Simulation summary

formula, system, theory, remark, "removal energy (at the easiest site found, with any ligands taken from the surface) [eV]"
"Ru(10-10) surface carrying 26.2 adsorbed hydrogen atoms per nm², with no termination before adsorption", "removal of one surface atom as RuH2(g), cell area 0.92 nm²", RPBE//r²SCAN+rVV10, not checked against measurements; an upper bound; its electronic state is in doubt; r2SCAN+rVV10's magnetism here may be an artefact, 5.19
MoS2 monolayer after replacement of 2.9 S/nm² with 2 O per S, "removal of one surface atom as SO(g), cell area 1.40 nm²", RPBE//r²SCAN+rVV10, "not checked against measurements; a rebuilt layer, which a real surface needn't reach; an upper bound; its electronic state is in doubt; this coverage is unstable against its neighbours, or a lower structure was missed", 0.17
"Au(111) surface carrying 6.9 adsorbed chlorine atoms per nm², with no termination before adsorption", "removal of one surface atom as Au(g), cell area 0.87 nm²", r²SCAN+rVV10, "not checked against measurements; a rebuilt layer, which a real surface needn't reach; an upper bound", 3.98
"Rh(111) surface carrying 5.4 adsorbed bromine atoms per nm², with no termination before adsorption", "removal of one surface atom as RhBr3(g), cell area 0.75 nm²", RPBE//r²SCAN+rVV10, not checked against measurements; an upper bound; r2SCAN+rVV10's magnetism here may be an artefact, 5.51
"β-Si3N4(0001) bearing 6.0 NH2 and 6.0 NH per nm², following the adsorption of 1.3 HF per nm²", "removal of one surface atom as NH3(g), cell area 1.50 nm²", RPBE//r²SCAN+rVV10, not checked against measurements; an upper bound, 0.07
"Ge(110), with one H on each top Ge atom, after replacing 4.4 H per nm² by Br", "removal of one surface atom as GeBr2(g), 1.36 nm² cell", r²SCAN+rVV10, not checked against measurements; an upper bound, 3.61
"diamond(111), with one H on each top C atom, after replacing 9.1 H per nm² by F", "removal of one surface atom as CF(g), 0.88 nm² cell", rev-vdW-DF2//r²SCAN+rVV10, not checked against measurements; an upper bound, 9.54
"amorphous Si2N2O (1.7 NH2, 3.4 OH, 3.4 NH per nm²) with 6.8 HCl per nm² adsorbed", "removal of one surface atom as H2O(g), cell area 1.18 nm²", HSE06//r²SCAN+rVV10, "not checked against measurements; a rebuilt layer, which a real surface needn't reach; an upper bound; one patch of a glass that a learned potential made; the starting surface has a lower form", 1.55
"O adsorbed on clean GaAs(110), coverage 17.7 nm⁻²", "removal of one surface atom as Ga(g), cell area 1.35 nm²", RPBE//r²SCAN+rVV10, "not checked against measurements; a rebuilt layer, which a real surface needn't reach; an upper bound", 5.61
"GaN(10-10), with one NH2 on each top Ga and one H on each top N, after adsorbing 8.1 HCl per nm²", "removal of one surface atom as GaCl3(g), 0.99 nm² cell", RPBE//r²SCAN+rVV10, not checked against measurements; an upper bound, 2.01
"initially bare ZrN(100), after adsorbing 1.2 F per nm²", "removal of one surface atom as ZrF(g), 0.84 nm² cell", r²SCAN+rVV10, not checked against measurements; an upper bound, 8.49
"initially clean, siloxane-terminated α-quartz SiO2(0001) with 4.9 O/nm² replaced by Cl (2 Cl per O)", "removal of one surface atom as SiCl4(g), cell area 1.44 nm²", r²SCAN+rVV10, "not checked against measurements; a rebuilt layer, which a real surface needn't reach; an upper bound", 1.39
"initially bare Ir(100), after adsorbing 3.4 Cl per nm²", "removal of one surface atom as Ir(g), 1.18 nm² cell", RPBE//r²SCAN+rVV10, not checked against measurements; an upper bound, 6.54
"Nb(110) surface carrying 6.5 adsorbed bromine atoms per nm², with no termination before adsorption", "removal of one surface atom as Nb(g), cell area 0.92 nm²", rev-vdW-DF2//r²SCAN+rVV10, not checked against measurements; an upper bound, 8.68
(2×1) O/W(110) surface (1/2 ML O in 3-fold hollows) with an additional 7.1 adsorbed F per nm², "removal of one surface atom as WO2F2(g), cell area 1.13 nm²", RPBE//r²SCAN+rVV10, "not checked against measurements; a rebuilt layer, which a real surface needn't reach; an upper bound", 2.78
"SrO-terminated tetragonal SrTiO3(001), initially clean, with 14.9 HF nm⁻² adsorbed", "removal of one surface atom as TiF4(g), cell area 1.21 nm²", r²SCAN+rVV10, "not checked against measurements; a rebuilt layer, which a real surface needn't reach; an upper bound", 6.43